Simulation summary

Task: estimate the LDA result for Ag2ZnSnS4 (silver zinc tin sulfide) in Pmc21 (remark: doubtful: it includes the strain energy of another functional's geometry).
Answer: E_f -0.39 eV atom⁻¹

Q: What does r2SCAN give for HfCoSi (hafnium cobalt silicide) in Pnma?
A: The E_f is -0.82 eV atom⁻¹.